Simulation summary

Compound & Space group & System & Method & Result \\
\hline
trigonal VBaAsO6 & P312 & - & SevenNet-0 (machine-learned potential) & bulk modulus 90 GPa \\
monoclinic Ti3Te4(110) slab & C2/m & 10.7 Å thick layer & HSE06 hybrid DFT & calculated band gap 0.0 eV \\